{"formula": "B-Nb2O5", "case": "Zn substituting for Nb", "xc": "r2SCAN with HSE06 band edges", "remark": "a further charge may be stable", "q_max (stable charge states) [e]": 3, "lowest stable net charge [e]": -3}
{"formula": "tetragonal PbTiO3", "sg": "P4mm", "case": "C on O's site, on the 2c site with 2 Ti neighbours at a mean 1.97 Å", "xc": "HSE06 hybrid DFT", "q_max (stable charge states) [e]": 6}